ZnTe alloyed with 1% ZnSe, co-doped with 10^19.93 cm⁻³ P and 10^19.3 cm⁻³ Cl and grown at 1000 °C with an anion share of 0.32 / HSE (33% exact exchange) defect energies in mass action / common logarithm of the number of holes per cubic centimeter 19.79
thorium tungstate (space group I4/m) / r²SCAN / net magnetic moment μ 0.00 Bohr magnetons per atom
CaBe$_2$P$_2$ (space group P$\bar{3}$m1) / r2SCAN+rVV10 / calculated density 2.51 g/cm3 / decomposition energy ΔE$_d$ (compound minus competing phases) -124 meV/atom / cohesive energy of the solid 4.28 eV per atom
B2 rubidium hydride / r2SCAN+rVV10 / calculated density 3.26 g/cm3 / decomposition energy ΔE$_d$ (compound minus competing phases) 20 meV/atom / cohesive energy of the solid 1.84 eV per atom; vs measured: RbH (B1, Fm-3m): density 2.65 g/cm³; RbH (Fm-3m): cohesive energy 1.82 eV per atom
ZnAl$_2$Ir$_2$O$_7$ (space group R3m), (11$\bar{2}$3) face / r²SCAN (remark: may be polar) / surface formation energy 2.01 J/m²
Be$_2$Al$_3$As$_3$I$_4$ (space group C222$_1$) / r2SCAN+rVV10 / atomic volume 27.2 Å3/atom
GaSb doped to 10^19.4 cm⁻³ with zinc and grown at 500 °C with the anion chemical potential a fraction 0.65 of the way from the anion-poor to the anion-rich limit / HSE (33% exact exchange) defect energies in mass action (remark: in holes, at the solubility limit) / common logarithm of the doping limit per cubic centimetre 20.38
Rh3In6Sn (space group R-3m) / r²SCAN / atomic volume 20.8 Å3/atom
TlInF$_6$ (space group R$\bar{3}$) / r2SCAN+rVV10 / calculated density 6.23 g/cm3 / decomposition energy ΔE$_d$ (compound minus competing phases) 40 meV/atom / cohesive energy of the solid 3.70 eV per atom
YAgS$_2$ (space group P1) / r²SCAN / heat of formation -1.54 eV per atom
YPd4Al8 (space group I4/mmm) / r²SCAN / calculated density 5.82 g/cm3 / decomposition energy ΔE$_d$ (compound minus competing phases) 38 meV/atom / cohesive energy of the solid 4.54 eV per atom / density of states at the Fermi level 0.25 per eV per atom
HfO2: monoclinic HfO2 with 2 C and 1 N added, and 1 O removed, in charge state +1, structure a697f7 / our DFT code (PBEsol) / E$_{rel}$ (start = 0) -2.03 eV
TlInBr$_4$Cl$_2$ (space group C2), (0 0 1) face / DD-RSH-CAM, with the vacuum from r2SCAN+rVV10 / E$_{vac}$ − E$_{VBM}$ (DD-RSH-CAM) 8.86 eV / depth of the DD-RSH-CAM conduction band minimum below the vacuum level 4.99 eV
GaAs, doped with 10^20.5 cm⁻³ Zn, grown at 1000 °C with anion share 0.4 and 10^−2 bar of hydrogen, annealed at 500 °C / VASP (PBEsol with hybrid band edges) / common logarithm of the number of holes per cubic centimeter 20.20 / log₁₀ solid solubility (cm⁻³) 20.13 / μ − μ$_{sat}$ 0.106 eV
Th3CO3Se (space group R3m) / r2SCAN+rVV10 / atomic volume 18.5 Å3/atom
La$_3$In (space group Fm$\bar{3}$m) / GGA-PBE / calculated density 6.71 g/cm3 / decomposition energy ΔE$_d$ (compound minus competing phases) 146 meV/atom / cohesive energy of the solid 3.91 eV per atom / density of states at the Fermi level 1.80 per eV per atom
La$_4$Ru$_3$Al$_5$ (space group Amm2) / r²SCAN / net magnetic moment μ 0.00 Bohr magnetons per atom
Sc2Ni3Sn2 (space group R3m) / r²SCAN / largest local moment 0.50 μ_B / J$_s$ 0.00 T / abs((N_↑ − N_↓)/(N_↑ + N_↓)) at E$_F$ 0.0 % / energy change from FM to the most stable non-FM ordering -6 meV per magnetic atom
sodium hexafluorohafnate (space group P$\bar{1}$), element: F, temperature: 800, vacancies: 0 / PET-MAD, by classical dynamics (remark: an upper limit, from simulated cells that differ widely) / log10 D*(F) at 800 K (value or upper limit, perfect crystal, universal-potential MD) -6.12 cm²/s / log ionic conductivity log₁₀ σ_F at 800 K, or its upper bound, from universal-potential MD simulations of the ideal crystal -1.09 S/cm
TbMgPt (space group P$\bar{6}$2m), (11$\bar{2}$0) face / PET-MAD / ΔE$_{ads}$ of undissociated CH$_4$ (relaxed and computed with an ML potential) -0.23 eV / CH$_4$ dissociation final-state energy E$_{FS}$ (adjacent fragments, ML potential energies and geometries) -0.65 eV
CsIrPb$_4$ (space group P4/nbm) / GGA-PBE / heat of formation -0.05 eV per atom
C defect in Al$_{16}$Ga$_{32}$N$_{48}$ (+0.1% strain) / VASP (PBEsol, Makov-Payne) / depth of the thermodynamic transition level ε(+/−) -0.457 eV / U_eff 0.991 eV / optical ionisation energy (E$_{opt}$) 0.556 eV
SrNiGa3 (space group I4mm) / r²SCAN / atomic volume 19.1 Å3/atom
La3ThON3 (space group Pm-3m), (100) surface / r²SCAN / surface formation energy 0.87 J/m²